{"compound": "As2SiO5", "space_group": "#36", "method": "MACE-MPA-0 (machine-learned potential)", "remark": "doubtful: it relaxed to a cell whose proportions differ from the given one's by over 8%", "volume [Å³ per atom]": 15.4}